DFT results

gaseous GeMe3(OPh)⁻, doublet, anion of: trimethyl(phenoxy)germane by ωB97X-D3(BJ) (remark: the ion is at best metastable) → largest C-Ge-O angle 165 degrees
gaseous GeMe3(OCH2CF3)⁺, doublet, cation of: trimethyl(2,2,2-trifluoroethoxy)germane by ωB97X-D3(BJ) → largest C-Ge-O angle 117 degrees